Calculated properties

MACE-MPA-0 (machine-learned potential) run on tetragonal ZrTiCu2 (P4/mmm) (remark: without LO-TO splitting) finished: highest-frequency Γ mode without LO–TO splitting = 201 cm-1
PBE+D3(BJ) run on SnPtS2Se2 (P3m1), neutral Sn-on-Pt antisite, 24-atom cell, from the pure elements finished: E_form = -0.40 eV
WC run on D022 VNi3 (I4/mmm), (100) slab, 3.5 Å thick film (remark: doubtful: it includes the strain energy of another functional's geometry) finished: surface formation energy = 3.25 J/m²
RPBE run on cubic Al4As3P (P-43m) finished: average volume per atom = 23.3 Å³ per atom